Calculated properties

According to HSE06 (partly with r2SCAN force constants) + T-matrix, In on B's site in zinc-blende BP (F-43m) (neutral) (remark: not checked against measurements; from a small supercell, whose images affect the defect strongly) has a ν_res, lowest resonant scattering frequency of phonons, sharp or broad, from phase shifts of 3.4 THz.

At the r2SCAN ΔSCF on r2SCAN+rVV10 geometries level, an O atom (bonded to C and Ru, and to 2 Mo of the surface) of intact adsorbed Ru(acac)3 on bare Mo(110) slab (at a coverage of 0.65/nm²) (remark: not checked against measurements; partly dissociated, with a bond stretched by over 18%; at best metastable, as a reacted form is lower) shows an E_B(O 1s) + Φ(adsorbate-free surface) − E_B(O 1s of O bonded to 2 H in gas-phase H2O) of -3.55 eV, an initial-state O 1s binding energy shift (vs. O bound to 2 H in gaseous H2O, work function of the adsorbate-free surface added) of 1.92 eV and a final-state (FS) term of the O 1s CLS (ref. O bound to 2 H in H2O gas, adsorbate-free surface WF added) of -5.47 eV.

According to r2SCAN ΔSCF on HSE06 geometries, a Si atom (bonded to 3 O at 1.61 to 1.63 Å and 1 Si at 2.38 Å; 1.3 Å from the defect's centre; 2.3 Å into the amorphous SiO2 from the SiO2/HfO2 interface nearest the channel's upper face) at an O vacancy (charge 0; 2.1 Å into the amorphous SiO2 from the SiO2/HfO2 interface nearest the channel's upper face) in a stack of HfO2/SiO2 gate stack on Si(001) (remark: atoms' shifts narrowly missed their lab check; one small model of the interface; the frozen core made Si's shifts 12% too large in test molecules) has a Si 2p core-level shift (CLS) referenced to the same atom in the defect-free cell of -0.64 eV.

According to PBEsol, wurtzite ZnO with Na on 8.33% of the cation sites and compensating vacancies on 4.17% of the O sites (0 GPa, Zn44Na4O46 quasirandom supercell, single configuration) (remark: the same calculation in HSE06 missed its lab check) has a calculated band-gap energy (counting any defect levels) of 0.58 eV.

According to harmonic transition-state theory on RPBE//rev-vdW-DF2, the reaction OH* → H* + O* on Ru/Si-terminated CsCl-type RuSi(110) precovered with 12.3 Si per nm² (in-plane cell area 0.97 nm²) has a lg(k_fwd/s⁻¹) at 200 °C of 6.3, a lg(k_fwd/s⁻¹) at 300 °C of 7.4, a lg(k_fwd/s⁻¹) at 400 °C of 8.2 and a log₁₀(k_−1/s⁻¹), reverse step, per site with θ = 1 for each reacting adsorbate, T = 300 °C of -2.8.

At the PBE0-D3(BJ)//ωB97X-D3(BJ) level, the reactant complex of the gas-phase protolysis MoBr4 + N2H4 → Mo(NH2NH)Br3 + HBr (triplet) (remark: not checked against measurements) shows a H(298 K) − ΣH(free reactants, 298 K) of -113.2 kJ/mol.

At the rev-vdW-DF2 level, the reaction Ni(iPr-amd)2(g) + 3/4 [AlH(CH3)2]2(g) → NiAl(s) + 1/2 Al(CH3)3(g) + 2 CH3CH(CH3)NC(CH3)NC(CH3)CH3(g) + H2(g) + 3/2 CH4(g) (iPr-amd: N,N'-diisopropylacetamidinate) (remark: this method missed its lab check, putting depositions too far uphill) shows a ΔE_el for the reaction of -1.04 eV, a Gibbs free energy change at 200 °C for gaseous reactants and products each at 1 bar of -3.66 eV, a Gibbs free energy change at 300 °C for gaseous reactants and products each at 1 bar of -4.15 eV and a Gibbs free energy change at 400 °C for gaseous reactants and products each at 1 bar of -4.63 eV.

At the HSE06 ΔSCF on r2SCAN+rVV10 geometries level, a surface O atom (bonded to H and 2 La, and to Hf of the adsorbate; level with the adsorbate-free surface's top heavy atom) beside the adsorbed product of the step O-Hf(NMe2)3* + H2O → O-Hf(NMe2)2(OH)* + HNMe2 (earlier: Hf(NMe2)4 binds at O-H and loses NMe2 as HNMe2) on hydroxylated hexagonal La2O3(0001) surface at a coverage of 10.0 OH nm⁻² (at a coverage of 0.83/nm²) (remark: its lab check passed, but had no case like this; one of several forms of this termination; the surface is metastable, as it has a lower form; the product may have lower forms; a little less sure, as it converged slowly) shows a binding energy E_b of the oxygen 1s level with respect to the vacuum level of the surface without adsorbates (calibrated to one measured line) of 534.79 eV.

At the RPBE//r2SCAN+rVV10 level, the etch step (*C)3CF + F(g) → (*C)2CF2 + *C• (F• breaking the C-C back bond) on fully fluorine-covered diamond(111), a single F on each outermost C (surface area of 0.88 nm² per cell) (remark: r2SCAN+rVV10 missed its lab check on barriers; its electronic state is in doubt; semilocal DFT tends to lower or remove radicals' barriers) shows an activation barrier in the reverse direction of 0.54 eV.

At the rev-vdW-DF2 level, a layer of atomic F on the Ru(0001) surface (F coverage of 5.2 atoms/nm²) (remark: this method missed its lab check on pure metals) shows a layer adsorption energy per F atom, referenced to HF(g) minus ½ H2(g), exothermic negative of -0.45 eV.

According to RPBE on rescaled r2SCAN geometries, interstitial P (P_i) diffusion in orthorhombic rhodium silicide (Pnma, #62) (at the energy minimum P displaces one Si atom and sits on its lattice site) (remark: not checked against measurements; the lowest interstitial has a host atom off its site, which may take a high barrier to reach; in the undisturbed crystal it would dissolve less, bind to vacancies more strongly and perhaps move faster; one hop wasn't confirmed by a DFT saddle, so a barrier may be higher; reaching this path from the most stable site may cost more) has a diffusion barrier along [010] without ZPE correction of 0.84 eV and a diffusion barrier along [010] with r2SCAN zero-point correction of 0.83 eV.

According to PBEsol, the band of the torsion of OH bonded to Si (one mode per cell) at the reacting site before the step Hf-O-H* + AlMe3 → Hf-O-AlMe2* + CH4 (earlier: HfCl4 binds at O-H and loses Cl as HCl, then H2O replaces the grafted group's Cl with OH, releasing HCl (three times)) on SiO2(101) (α-cristobalite, 4.9 single silanols/nm²) (in-plane cell area of 1.6 nm²) (remark: not checked against measurements; rough, from few k-points) has an IR intensity per cell summed over both in-plane directions of 72 km/mol.

At the rev-vdW-DF2 level, the reaction HfCl4* + SiCl3* → HfCl3* + SiCl4* on Si-terminated HfSi(210) (axes b < c < a) (remark: this method puts whole depositions too far uphill) shows a reaction energy with each species adsorbed separately of 2.32 eV.

According to r2SCAN+rVV10//rev-vdW-DF2, the reaction SiH4* → SiH3* + H* on Si-terminated Mo3Si(110) precovered with 17.7 F per nm² (1.35 nm² cell) (remark: the same calculation in rev-vdW-DF2 missed its lab check on clean surfaces' barriers; the barrier may be too high, as the path starts above the reactants' lowest state; the surface itself rearranges; the layer rearranges into a higher form than its reference, and a lower one may exist) has a TS energy vs. gas-phase reactant of 2.16 eV.

According to transition-state theory on r2SCAN+rVV10, the reaction C2H5* → H* + C2H4(g) (β-hydride elimination; the group's β H atom goes to a surface N atom that is three or more bonds from its site) at two bonded surface atoms (In-C2H5 and N-H) on otherwise unpassivated InN(10-10) surface (A = 1.61 nm² per surface cell) (remark: not checked against measurements) has a common logarithm of the reaction rate constant over the barrier (s⁻¹) at T = 400 °C of 5.9, a common logarithm of the reaction rate constant over the barrier (s⁻¹) at T = 550 °C of 7.3 and a common logarithm of the reaction rate constant over the barrier (s⁻¹) at T = 700 °C of 8.3.

At the HSE06 ΔSCF level, a Ga atom (bonded to 4 N at 1.92 to 1.95 Å; 1.9 Å from the defect's centre; 1.7 Å into the GaN from the interface at the N face (000-1) of GaN) at an N dangling bond (backed by three Ga) (charge 0; spin moment 1 μB; 1.2 Å into the GaN from the interface at the N face (000-1) of GaN) in a stack of Al2SiO5 on GaN(0001) (remark: atoms' shifts narrowly missed their lab check; one small model of the interface; the mean of any spin-split line) shows a Ga 2p core-level shift relative to the mean binding energy inside defect-free GaN of 0.15 eV.

At the HISS level, an interstitial N atom adjacent to a substitutional As atom in diamond cubic silicon (N↑ − N↓ equivalent to 1 μB at q = +1 and 0 μB at q = 0) (remark: one charge is never the lowest (negative U); such values missed their lab check) shows a spectral width of the emission at T = 0 K (e⁻ capture, initial q = +1) of 0.26 eV.

According to r2SCAN, interstitial O near the a-HfO2/a-In2O3 interface (d = 6.8 Å from interface 1 into a-In2O3, first shell: 1 In / 2 O (charge +2), 4 In (charge -2)) (remark: one site in one model; shallow levels aren't counted; the defect moves or rebonds away from this site; its depth differs with its charge) has a most stable defect charge state with the Fermi energy at the amorphous In2O3 valence-band edge of 2 e and a q at E_F = E_CBM of amorphous In2O3 of 0.00 e.

At the HISS level, Ag replacing Ti in antiferrodistortive STO (N↑ − N↓ equivalent to 1 μB at q = 0 and 2 μB at q = -1) (remark: one charge is never the lowest (negative U); depends on the cell's size; may include a distortion of the host itself; such values missed their lab check) shows a Franck–Condon shift d_FC in charge state 0, from the geometry of charge state -1 of 1.13 eV, a Huang-Rhys parameter for charge state 0, from the relaxed geometry of charge state -1 of 22, a 1D effective phonon energy ħΩ, charge 0, 0/-1 CCD of 44 meV, a Franck–Condon shift d_FC in charge state -1, from the geometry of charge state 0 of 1.29 eV, a Huang-Rhys parameter for charge state -1, from the relaxed geometry of charge state 0 of 24 and a 1D effective phonon energy ħΩ, charge -1, 0/-1 CCD of 48 meV.

According to binary-encounter-Bethe (BEB) theory on G0W0 levels//ωB97X-D3(BJ), gaseous Ti(OtBu)4 (name: tetrakis(tert-butoxo)titanium) (remark: not checked against measurements) has a total electron ionization cross section at 70 eV of 58.2 Å², a total electron ionization cross section at 100 eV of 57.0 Å², a total electron ionization cross section at 200 eV of 45.7 Å², a total electron ionization cross section at 500 eV of 27.0 Å² and a total electron ionization cross section at 1000 eV of 16.4 Å².

According to ωB97M-V//ωB97X-D3(BJ), an intermediate of the gas-phase ligand exchange MoO2F2 + Al(N(CH3)2)3 → MoO2(N(CH3)2)F + Al(N(CH3)2)2F (total spin 0, having both the existing and the new bonds) (remark: not checked against measurements) has a H(298 K) − ΣH(free reactants, 298 K) of -178.6 kJ/mol.

According to r2SCAN, AlSb (space group F-43m) doped with Be to 1.1×10²¹ cm⁻³ (6.25% substitution of Al) (neutral dopants in a periodic supercell, lattice constants fixed at the undoped r2SCAN+rVV10 values, without SOC) (remark: not checked against measurements) has an rms hole–impurity matrix element times supercell volume at momentum transfer 0.72 Å⁻¹, 0.22 eV from the band edge of 37 eV Å³.

At the ωB97M-V/SMD//B3LYP-D4 level, H3PO4 cleavage of the Si-O bond in Si(CF3)(OH)2-OSiH3, a cluster model of a low-k film or silane monolayer, in aqueous solution (associative pathway, 3 additional explicit waters, etchant concentration 1 mol/L) (remark: this method missed its lab check) shows a contribution of the gas-phase electronic energy to Δ‡G at T = 25 °C of -86.3 kJ/mol, a continuum solvation contribution to the Gibbs energy of activation at 25 °C of 54.6 kJ/mol, a contribution of the zero-point energy change to the free energy of activation at 25 °C of 13.2 kJ/mol, a thermal enthalpy term ΔH‡_therm of the Gibbs energy of activation at 25 °C of -5.3 kJ/mol and a −TΔS contribution to ΔG‡ at 25 °C of 71.1 kJ/mol.

According to LDA on r2SCAN+rVV10 geometries, an unsupported 6-cation-layer (100) slab cleaved from ferroelectric o-HfO2 (Pca21) (polarization along c, 1×2 supercell of 51 Å², unpassivated, 1 Ta on Hf sites and 1 N on O sites, dopants at the surface cation layer) (remark: not checked against measurements) has a dissolution energy of monoclinic TaON in the host, releasing monoclinic HfO2 of -0.080 eV per Ta and a ΔE_vac(doped) − ΔE_vac(undoped) with ΔE_vac taken as dopant-side face minus far face of -0.24 eV.